We ran DFT (r2SCAN) on Sr2Y2CP2 in P4/mmm (remark: the magnetic order is undecided) and found that its maximum local moment m_max is 0.04 Bohr magnetons, its μ_0M_s is 0.01 T and its modulus of the electron spin polarization P(EF) is 32 %.

We ran diffusion Monte Carlo on cohesion (with LDA's fixed nodes, against r2SCAN) on B3O3N in P6_3/mmc, hexagonal and found that its DMC correction to E_coh is -0.06 eV atom⁻¹.

When 4H-aluminium nitride in P6_3mc, hexagonal is calculated with DFT (r2SCAN), the theoretical density is 3.27 g/cm³, the E_compound − E_competing phases is 13 meV/atom and the E_coh is 5.81 eV atom⁻¹. In experiments on AlN (hexagonal, P63mc), the density is 3.255 g/cm³ (298 K). In experiments on AlN (wurtzite, P63mc), the cohesive energy is 5.81 eV per atom.

We ran DFT (r2SCAN) on Hf2Ta2HgSi in F222, orthorhombic and found that its theoretical density is 14.05 g/cm³, its E_compound − E_competing phases is 219 meV/atom, its E_coh is 5.82 eV atom⁻¹ and its D(EF) is 0.32 per eV per atom.

We ran DFT (r2SCAN) on a CrCl(1 0 1) slab in I4/mmm, tetragonal (alternative termination) (remark: perhaps lowered by a distortion) and found that its surface energy γ is 0.1 J/m2.

When K3Na2Sr3Nb4Mo4O24 in C2 is calculated with DFT (r2SCAN), the K0 is 187 GPa.

We ran r2SCAN+rVV10 on AlSn2Bi in P-1, triclinic and found that its average volume per atom is 26 Å³ per atom.

When RuIrO5 in Cmc2_1, orthorhombic is calculated with r2SCAN+rVV10, the average volume per atom is 11 Å³ per atom.